r2SCAN meta-GGA predicts that CuSn8Ge15O48 (space group P1) (remark: the magnetic order is undecided) has a magnetic moment of 0.04 μB per atom. r2SCAN+rVV10 gives RhAsS (1 0 0) (space group P2_13) a surface energy of 1.48 J/m².